Task: estimate the evGW0 result for LiSbO$_{3}$ (R$\bar{3}$).
Answer: calculated band gap E$_{g}$ 5.44 eV